Calculated properties

Compound  Case  Method  Remark  Result
a-HfO2 with a surface OH coverage of 6.7 per nm²  reaction O-H* + Hf(NMe2)4 → O-Hf(NMe2)3* + HNMe2 (Hf(NMe2)4 = tetrakis(dimethylamido)hafnium) at a full inhibitor layer of benzotriazole (bound by benzotriazole + OH* → C6H4N3* + H2O; 4.2 per nm²), less one molecule per cell,, 1.19 nm² slab cell, gas phase at 10 Pa  transition-state theory on HSE06-D3(BJ)//r²SCAN+rVV10  not checked against measurements; a lower path may exist; a surface atom is drawn up, over an unknown barrier; an unconfirmed saddle; one patch of a glass that a learned potential made; with estimated vibrations  log10[k(250 °C)/s⁻¹] for the adsorbed precursor state reacting -14.8
a-SiO2 with a surface OH coverage of 4.1 per nm²  reaction O-[C6H15Si]* + Ru(EtCp)2 → O-Ru(EtCp)* + [C6H15Si]EtCp (Ru(EtCp)2 = bis(ethylcyclopentadienyl)ruthenium) at a full inhibitor layer of (tert-butyl)(dimethylamino)dimethylsilane (bound by SiMe2(tBu)(NMe2) + H* → SiC6H15* + C2H7N; 2.1 per nm²), 1.45 nm² slab cell, gas phase at 10 Pa  transition-state theory on HSE06-D3(BJ)//r²SCAN+rVV10  not checked against measurements; from a constrained structure, not a true saddle; one patch of a glass that a learned potential made; the slab has a lower form; with estimated vibrations  log10[k(250 °C)/s⁻¹] for the adsorbed precursor state reacting -51.4
bare TiN(100)  reaction Ru(tmm)(CO)3 → Ru(tmm)(CO)2* + CO* (Ru(tmm)(CO)3 = tricarbonyl(trimethylenemethane)ruthenium) at a full inhibitor layer of iodoethane (bound by EtI → C2H5* + I*; 1.7 per nm²), 1.78 nm² cell  rev-vdW-DF2//r²SCAN+rVV10  not checked against measurements; an unconfirmed saddle; its electronic state is in doubt  activation energy Ea referenced to the adsorbed state 1.10 eV
bare (0001) face of ruthenium  reaction SiH(NMe2)3 → Si(NMe2)3* + H* (SiH(NMe2)3 = tris(dimethylamino)silane) at a full inhibitor layer of butanethiol (bound by BuSH → C4H9S* + ½ H2; 5.7 per nm²), less one molecule per cell,, simulation cell cross-section 1.57 nm²  optB88-vdW//r²SCAN+rVV10  not checked against measurements; a higher saddle may lie on the way  transition-state level, with the zero of energy at the separated reactants 2.25 eV; activation energy Ea referenced to the adsorbed state 3.07 eV